TiN (Fm-3m), Sb migration by the vacancy mechanism, on N's site, paired with a vacancy of N | PBEsol on r2SCAN geometries (remark: not checked against measurements; activation energies built on it missed their lab check) | migration barrier (in all three dimensions): 3.08 eV | top of the highest hop in which the guest moves (above the lowest guest-vacancy pair): 2.14 eV
Al1 Mo3 (Pm-3n, no. 223), vacancy-mediated migration of Os, substituting for Mo, as a complex with a vacant Mo site | PBEsol on r2SCAN geometries (remark: not checked against measurements; an upper bound; activation energies built on it missed their lab check) | migration barrier (along [100]): 3.47 eV | upper bound on the migration barrier (in all three dimensions): 3.55 eV | top of the highest hop in which the guest moves (above the lowest guest-vacancy pair): 2.43 eV
cubic Y2O3 (Ia-3, no. 206), migration of the Cl_O–v_O pair, path: the lowest for long-range travel, charge +1 | HSE06 (remark: a change of spin could lower the barrier; not checked against measurements) | migration barrier: 2.19 eV
rhombohedral LaAlO3 (R-3c, no. 167), migration of the Cl_O–v_O pair, path: the lowest for long-range travel, charge +3 | r2SCAN (remark: the pair may not be bound; an unconfirmed saddle; not checked against measurements) | migration barrier: 1.05 eV
W (Pm-3n), Zn migration by the vacancy mechanism, on W's site, paired with a vacancy of W | PBEsol on r2SCAN geometries (remark: not checked against measurements) | migration barrier (in all three dimensions): 2.89 eV | top of the highest hop in which the guest moves (above the lowest guest-vacancy pair): 1.42 eV | solute-vacancy binding energy (positive if they attract): 0.18 eV
C1 Ta1 (Fm-3m, no. 225), migration of the Na interstitial | optB86b-vdW on r2SCAN geometries (remark: not checked against measurements) | migration barrier (in all three dimensions): 0.93 eV | solution energy at the highest saddle (against bulk Na): 11.93 eV
diffusion of the pair of substitutional Cl and a vacancy on Ru sites in bulk CsCl-type RuAl | RPBE (remark: not checked against measurements) | migration barrier: 2.15 eV
Al1 C1 Ta2 (P63/mmc, no. 194), migration of the Mn interstitial | PBEsol on r2SCAN geometries (remark: not checked against measurements) | migration barrier (within the (001) plane): 0.34 eV | upper bound on the migration barrier (in all three dimensions): 5.77 eV | solution energy at the highest saddle (against bulk Mn): 2.42 eV
Ni3 Si1 (Pm-3m, no. 221), migration of the Al interstitial | PBEsol on r2SCAN geometries (remark: not checked against measurements; a lower, disordered structure isn't counted) | migration barrier (within the (100) plane): 1.07 eV | migration barrier (in all three dimensions): 1.25 eV | solution energy at the highest saddle (against bulk Al): 4.11 eV
Mo1 Si2 (I4/mmm, no. 139), Si self-interstitial (Si_i) | RPBE (remark: the same calculation in r2SCAN missed its lab check on diffusion in compounds) | migration barrier (in the basal plane): 0.33 eV
B2 Hf1 (P6/mmm, no. 191), migration of the Zn interstitial | RPBE on r2SCAN geometries (remark: not checked against measurements; a lower path may be missing) | migration barrier (along [001]): 3.50 eV | upper bound on the migration barrier (in all three dimensions): 3.63 eV | migration barrier as a true interstitial, never resting on a host atom's site: 0.26 eV
Os (P63/mmc), Au migration by the vacancy mechanism, on Os's site, paired with a vacancy of Os | r2SCAN (remark: not checked against measurements) | migration barrier (within the (001) plane): 3.22 eV | upper bound on the migration barrier (in all three dimensions): 3.42 eV | top of the highest hop in which the guest moves (above the lowest guest-vacancy pair): 1.79 eV | solute-vacancy binding energy (positive if they attract): 0.65 eV